trigonal Mo3HfN4 (No. 164) (-4.5% equibiaxial strain in (0001)) was studied in PBE, where its volume equals 9.8 Å³ per atom.